1. zinc-blende GaAs, Ag at an interstitial site, charge +1, atom: Ag with 4 Ga at 2.62 Å and 6 As at 2.88 Å, part of the defect: r2SCAN ΔSCF (remark: such values missed their lab check, which had only other elements; one k-point can split like atoms by about 0.3 eV) Ag 3d BE shift referenced to the silver-on-gallium defect with charge -2 2.20 eV, initial-state component of the Ag 3d XPS chemical shift, referenced to silver substituting for gallium in the -2 charge state 1.90 eV, final-state component of the Ag 3d CLS (vs. Ag_Ga with q = -2) 0.30 eV